Calculated properties

| Compound | Symmetry | System | Theory | Result |
|---|---|---|---|---|
| SrBi4O6Br2 | I4/mmm | - | HSE06+D3(BJ) | shear modulus (Hill average) 36.65 GPa; Young's modulus (Hill average) 90.58 GPa; elastic constant C11 140.7 GPa; elastic constant C12 84.72 GPa; elastic constant C13 28.84 GPa; elastic constant C33 49.96 GPa |
| Co3RuNi4 | P4/mmm | - | MACE-MPA-0 (machine-learned potential) | shear modulus (Hill average) 118.0 GPa; Young's modulus (Hill average) 302.8 GPa; elastic constant C11 397.0 GPa; elastic constant C12 135.9 GPa; elastic constant C13 172.1 GPa; elastic constant C33 344.1 GPa |
| Cd3Mg3Se2Te4 | Cm | - | MACE-MPA-0 (machine-learned potential) | shear modulus (Hill average) 12.63 GPa; Young's modulus (Hill average) 33.85 GPa; Poisson's ratio (Hill average) 0.340; longitudinal speed of sound in a polycrystal 3.415 km/s; transverse speed of sound in a polycrystal 1.680 km/s; elastic Debye temperature 174.5 K |
| Hg7Se6Te | R3m | - | SevenNet-l3i5 (machine-learned potential) | shear modulus (Hill average) 12.18 GPa; Young's modulus (Hill average) 33.27 GPa; elastic constant C11 61.99 GPa; elastic constant C12 33.27 GPa; elastic constant C13 29.11 GPa; elastic constant C33 64.48 GPa |
| In7P2AsSb4 | R3m | - | PET-OMAD-S (machine-learned potential) | shear modulus (Hill average) 20.79 GPa; Young's modulus (Hill average) 54.28 GPa; elastic constant C11 78.64 GPa; elastic constant C12 31.65 GPa; elastic constant C13 27.89 GPa; elastic constant C33 86.76 GPa |
| Pd6Ag2B | Fm-3m | - | MACE-MPA-0 (machine-learned potential) | shear modulus (Hill average) 43.33 GPa; Young's modulus (Hill average) 116.7 GPa; elastic constant C11 167.7 GPa; elastic constant C12 105.8 GPa; elastic constant C44 54.35 GPa; Poisson's ratio (Hill average) 0.346 |
| YCuF6 | R-3 | - | DFT-r2SCAN | shear modulus (Hill average) 24.69 GPa; Young's modulus (Hill average) 55.81 GPa; elastic constant C11 48.35 GPa; elastic constant C12 -6.35 GPa; elastic constant C13 24.90 GPa; elastic constant C33 82.74 GPa |
| Rb2MgH4 | I4/mmm | on the lattice of Cs2MgH4 | MACE-MPA-0 (machine-learned potential) | shear modulus (Hill average) 12.16 GPa; Young's modulus (Hill average) 28.62 GPa; elastic constant C11 29.39 GPa; elastic constant C12 5.95 GPa; elastic constant C13 7.49 GPa; elastic constant C33 32.24 GPa |
| KRbCd2Sb2Cl12 | C2 | - | PET-OMat-S (machine-learned potential) | shear modulus (Hill average) 5.18 GPa; Young's modulus (Hill average) 13.75 GPa; Poisson's ratio (Hill average) 0.328; longitudinal speed of sound in a polycrystal 2.686 km/s; transverse speed of sound in a polycrystal 1.358 km/s; elastic Debye temperature 140.7 K |
| FeCo9Pt2 | P3m1 | - | PET-OMat-S (machine-learned potential) | shear modulus (Hill average) 91.78 GPa; Young's modulus (Hill average) 232.4 GPa; elastic constant C11 315.1 GPa; elastic constant C12 115.3 GPa; elastic constant C13 81.92 GPa; elastic constant C33 304.8 GPa |
| Ta7Ag6 | R-3m | - | PET-OMAD-S (machine-learned potential) | shear modulus (Hill average) 60.04 GPa; Young's modulus (Hill average) 162.5 GPa; elastic constant C11 293.1 GPa; elastic constant C12 164.0 GPa; elastic constant C13 124.3 GPa; elastic constant C33 260.3 GPa |
| Fe3RhSi4 | R3 | - | PET-OMat-S (machine-learned potential) | shear modulus (Hill average) 112.4 GPa; Young's modulus (Hill average) 283.5 GPa; elastic constant C11 348.1 GPa; elastic constant C12 120.2 GPa; elastic constant C13 113.3 GPa; elastic constant C33 393.7 GPa |
| EuPd2Si2 | P4/nmm | - | MACE-MPA-0 (machine-learned potential) | shear modulus (Hill average) 32.53 GPa; Young's modulus (Hill average) 87.98 GPa; elastic constant C11 155.8 GPa; elastic constant C12 58.30 GPa; elastic constant C13 83.93 GPa; elastic constant C33 129.7 GPa |
| La2Pd4As3Sb | P-4m2 | - | PET-OMat-S (machine-learned potential) | shear modulus (Hill average) 25.76 GPa; Young's modulus (Hill average) 71.23 GPa; elastic constant C11 127.8 GPa; elastic constant C12 75.75 GPa; elastic constant C13 94.47 GPa; elastic constant C33 131.6 GPa |
| Ti5VAlC3 | R3m | - | PET-OMat-S (machine-learned potential) | shear modulus (Hill average) 81.64 GPa; Young's modulus (Hill average) 206.8 GPa; elastic constant C11 299.4 GPa; elastic constant C12 94.61 GPa; elastic constant C13 69.56 GPa; elastic constant C33 266.9 GPa |
| Pt6InAl | P4/mmm | - | MACE-MPA-0 (machine-learned potential) | shear modulus (Hill average) 64.98 GPa; Young's modulus (Hill average) 176.3 GPa; elastic constant C11 256.5 GPa; elastic constant C12 179.3 GPa; elastic constant C13 175.3 GPa; elastic constant C33 266.8 GPa |
| Ir7In | Fm-3m | on the lattice of Pt7In | DFT-PBEsol | shear modulus (Hill average) 144.5 GPa; Young's modulus (Hill average) 363.2 GPa; elastic constant C11 400.2 GPa; elastic constant C12 173.4 GPa; elastic constant C44 169.9 GPa; Poisson's ratio (Hill average) 0.257 |
| Sn4Se5S | C2/m | - | MACE-MPA-0 (machine-learned potential) | shear modulus (Hill average) 13.30 GPa; Young's modulus (Hill average) 33.98 GPa; Poisson's ratio (Hill average) 0.277; longitudinal speed of sound in a polycrystal 2.860 km/s; transverse speed of sound in a polycrystal 1.588 km/s; elastic Debye temperature 172.6 K |
| Sc4IrCo | P4/mmm | - | MACE-MPA-0 (machine-learned potential) | shear modulus (Hill average) 33.39 GPa; Young's modulus (Hill average) 86.29 GPa; elastic constant C11 133.2 GPa; elastic constant C12 41.01 GPa; elastic constant C13 48.29 GPa; elastic constant C33 89.58 GPa |
| FePdP | P4/nmm | - | PET-OMat-S (machine-learned potential) | shear modulus (Hill average) 53.34 GPa; Young's modulus (Hill average) 145.3 GPa; elastic constant C11 258.5 GPa; elastic constant C12 102.2 GPa; elastic constant C13 138.4 GPa; elastic constant C33 321.6 GPa |
| Ag6PNbS8 | P-4m2 | - | MACE-MPA-0 (machine-learned potential) | shear modulus (Hill average) 5.95 GPa; Young's modulus (Hill average) 16.29 GPa; elastic constant C11 29.64 GPa; elastic constant C12 22.67 GPa; elastic constant C13 10.55 GPa; elastic constant C33 40.47 GPa |
| EuNi4Sb2 | I4/mcm | - | MACE-MPA-0 (machine-learned potential) | shear modulus (Hill average) 35.31 GPa; Young's modulus (Hill average) 95.12 GPa; energy relative to the R-3m structure -60.63 meV/atom; Poisson's ratio (Hill average) 0.347; longitudinal speed of sound in a polycrystal 4.150 km/s; transverse speed of sound in a polycrystal 2.010 km/s |
| ZnAl2SnN4 | I-42m | - | PET-MAD-S 1.6 (machine-learned potential) | shear modulus (Hill average) 99.93 GPa; Young's modulus (Hill average) 252.2 GPa; elastic constant C11 247.2 GPa; elastic constant C12 138.5 GPa; elastic constant C13 139.6 GPa; elastic constant C33 261.1 GPa |
| Al5As4Bi | I-4 | - | PET-OMAD-S (machine-learned potential) | shear modulus (Hill average) 32.74 GPa; Young's modulus (Hill average) 83.25 GPa; elastic constant C11 97.15 GPa; elastic constant C12 38.14 GPa; elastic constant C13 46.24 GPa; elastic constant C33 90.24 GPa |